We ran HSE06 hybrid DFT on Cs2LiAgSe2 [No. 72] and found that its computed band gap is 2.47 eV. We ran r2SCAN meta-GGA on Cu(HSO4)2 [No. 14] and found that its saturation magnetization is 0.078 T. When Zr4Co2N [Fd-3m] is calculated with r2SCAN meta-GGA, the density of states at the Fermi level is 0.52 per eV per atom. When Hf4CrZn3 [No. 123] is calculated with r2SCAN meta-GGA, the Cr atomic magnetic moment μ(Cr) is 1.91 Bohr magnetons. When KSrY(BO3)2 [No. 11] is calculated with r2SCAN + SOC, the magnitude of the valence-band spin splitting is 0.00 meV, the valence-band spin-splitting coefficient α is 0.00 eV Å, the conduction-band spin splitting is 0.00 meV and the spin-splitting coefficient α for conduction electrons is 0.00 eV Å. We ran r2SCAN+rVV10 on SrZnSbI [No. 166] and found that its principal EFG component V_zz at the Sr site is -0.25 ×10²¹ V/m², its electric field gradient asymmetry η at the strontium nucleus is 0.00, its magnitude of the Sr quadrupole coupling constant is 1.85 MHz, its highest NQR transition frequency for Sr is 0.308 MHz, its principal EFG component V_zz at the Zn site is 0.72 ×10²¹ V/m² and its electric field gradient asymmetry η at the zinc nucleus is 0.00. When Ca2GaGe3 [No. 8] is calculated with r2SCAN meta-GGA, the closest Ga–Ge contact distance is 2.56 Å, the minimum Ge–Ge interatomic distance is 2.63 Å and the closest Ca–Ge contact distance is 3.10 Å. When perovskite CdVO3 is calculated with HSE06 hybrid DFT, the highest V on-site moment magnitude within atom-centered spheres is 0.78 Bohr magnetons.